DFT results

trigonal Te [#152], point defect Si_Te, with the pure elements as reservoirs / HSE06 hybrid DFT (remark: an unsure finite-size correction; not converged with the cell's size; not checked against measurements) / formation energy with Fermi level at valence band top (charge 0) 1.43 eV
first transition state in the aqueous cleavage of the B-O bond of B(OH)2-OSi(OH)3 (a cluster model of borosilicate glass) by F⁻ with NH4⁺, 3 further explicit waters, etchant at 1 mol/L, its parts already together, associative path; at this point: B-F forms / ωB97M-V/SMD//B3LYP-D4 / B-O Wiberg bond order (bond to the leaving group) 0.89 / intrinsic atomic orbital charge on the central B 0.93 e / intrinsic atomic orbital charge on the leaving O -0.88 e / B-F Wiberg bond order (forming bond) 0.22
3C-SiC (F-43m) with In on 3.12% of the C sites (1.5×10²¹ cm⁻³), periodic array of neutral dopants, at the undoped r2SCAN lattice, no spin-orbit coupling / TASK on r2SCAN geometries (remark: not checked against measurements) / shift on doping of the lowest level into which the valence band edge splits (majority spin) -0.302 eV / spectral weight of the lowest level into which the valence band edge splits (majority spin) 79 % / shift on doping of the second-lowest level into which the valence band edge splits (majority spin) 1.676 eV / spectral weight of the second-lowest level into which the valence band edge splits (majority spin) 16 %
gas-phase dissociative electron attachment e⁻ + HfI(NMe2)3 → HfI(NMe2)2 + NMe2⁻ / r2SCAN-D4//ωB97X-D3(BJ) (remark: not checked against measurements) / thermochemical threshold energy at 0 K 3.63 eV
gaseous Mg(thd)⁺, singlet, cation of: (2,2,6,6-tetramethyl-3,5-heptanedionato)magnesium / ωB97X-D3(BJ) / zero-point energy 7.767 eV
wurtzite CoO(0001) with 5.7 bridging OH per nm² (a model of cobalt's native oxide) versus amorphous SiO2 with 4.1 OH per nm², initial uptake of HfCl4 after the inhibitor butanethiol (100 Pa; a full layer wherever it stays), precursor at 10 Pa / transition-state theory on rev-vdW-DF2//r2SCAN+rVV10 (no better than guessing on published processes) (remark: this method missed its lab check on sticking probabilities; first steps on ideal surfaces, not a film's selectivity; one patch of a glass that a learned potential made; the slab has a lower form; this approach missed its lab check on selectivity; this method nearly closes the oxide's gap; uptake on oxidised Co may be too low) / log10 of the uptake rate on oxidised Co over that on SiO2 (150 °C) -41.4 / log10 of the uptake rate on oxidised Co over that on SiO2 (250 °C) -34.0 / log10 of the uptake rate on oxidised Co over that on SiO2 (350 °C) -28.7
free-standing (011) slab of polar orthorhombic (Pca21) HfO2 with 4 cation layers, polar axis c, with 3 H2O taken up on each face and 1 × (H⁺ taken off on the positive face and H⁺ added on the negative face) per 37 Å² cell / r2SCAN+rVV10 (remark: not checked against measurements) / mean bond length of O bound to 3 cations (at the polarization's positive face) 2.10 Å / mean Bader charge of O bound to 3 cations (at the polarization's positive face) -1.31 e / mean bond length of OH bound to 1 cation (at the polarization's positive face) 2.06 Å / mean Bader charge of OH bound to 1 cation (at the polarization's positive face) -0.68 e / mean bond length of OH bound to 2 cations (at the polarization's positive face) 2.15 Å / mean Bader charge of OH bound to 2 cations (at the polarization's positive face) -0.69 e
the reaction SiH3SiHSiH3* → SiH3SiH* + SiH3* on Si-terminated NiSi2(111) / harmonic transition-state theory on RPBE//rev-vdW-DF2 / log10 of the forward rate constant in s⁻¹ (200 °C) 4.7 / log10 of the forward rate constant in s⁻¹ (300 °C) 6.0 / log10 of the forward rate constant in s⁻¹ (400 °C) 6.9 / log10 of the backward rate constant in s⁻¹ (300 °C, per site at unit coverages) 4.2
Ruddlesden–Popper (RP) compound Sr2TiO4, (001) film clamped to the lattice of SrMoO3, space group Fmm2, the ideal Ruddlesden-Popper cell's axes a ≤ b / DFT (PBEsol) (remark: the same calculation in PBEsol on the r2SCAN+rVV10 structure missed its lab check; its symmetry isn't settled) / optical permittivity along a 5.01 / optical permittivity along b 5.01 / optical permittivity along c 4.84
PtAl [#198], freestanding 0.42-nm-diameter nanowire oriented along the [111] direction, 8 atoms per repeat, as Al4Pt4 / r2SCAN meta-GGA / share of the bulk's bonds lost in the ideal cut (bonds of up to 3.12 Å) 63 % / share of undercoordinated atoms in the ideal cut 100 %
TaCl5 adsorbate on a hydroxylated Y2O3(111) surface (bixbyite structure) with a bridging OH coverage of 3.1 per nm², coverage 0.52 per nm², reacted: split into TaCl4 (on O and Y) and Cl (on Y), 1 Ta-Cl bond opened / HSE06-D3//r2SCAN+rVV10 (remark: not checked against measurements; other products may be lower) / reactive adsorption energy from the gas (negative if exothermic) -5.08 eV
amorphous In-Ga-Zn-O (In:Ga:Zn = 1:2:1), In atom (bonded to 6 O at 2.05 to 2.47 Å), defect-free, quenched sample 4 / LAK on r2SCAN geometries (remark: such values missed their lab check, which had only other elements; a learned potential made the glass; the sign means little, as η is near 1) / quadrupole coupling C_Q of ¹¹⁵In -161 MHz
gas-phase reaction ScCp2(SH) → ScCp2 + SH / ωB97M-V//PBE0-D3(BJ) (remark: not checked against measurements) / bond dissociation enthalpy at 298 K 371.5 kJ/mol / Gibbs energy of reaction at 298 K and 1 bar 323 kJ/mol / Gibbs energy of reaction at 500 K and 1 bar 290 kJ/mol / Gibbs energy of reaction at 700 K and 1 bar 259 kJ/mol
reaction of HF with SiH(SiH3)2–GeH3 (model compound for SiGe) that cleaves the Si–Ge linkage in aqueous solution, 3 further explicit waters, etchant at 1 mol/L, associative path / B3LYP-D4/C-PCM (remark: this method missed its lab check; ωB97M-V's barriers for Ge and SiGe are far above those from measured etch rates) / Gibbs energy rise at 25 °C (between the two points that set ωB97M-V's barrier) 123.4 kJ/mol
H2O adsorbed on Si-terminated PtSi(011) (axes b < a < c) / r2SCAN+rVV10//rev-vdW-DF2 (remark: the same calculation in rev-vdW-DF2 missed its lab check on binding energies) / harmonic free energy of adsorption at 10 Pa (200 °C) 0.40 eV / harmonic free energy of adsorption at 10 Pa (300 °C) 0.62 eV / harmonic free energy of adsorption at 10 Pa (400 °C) 0.83 eV
zinc blende AlN with Mg on 8.33% of the cation sites and Zr on 8.33% of the cation sites, stress-free, one quasi-random Al40Mg4Zr4N48 cell / r2SCAN+rVV10 (remark: not checked against measurements) / energy relative to the wurtzite phase 55.6 meV per formula unit